First-principles data

cubic SrTiO3 (space group Pm-3m), Ce on Sr's site / DFT (r2SCAN) / Bader charge of the Ce atom in charge state +2 2.40 e / Bader charge of the Ce atom in charge state +1 2.18 e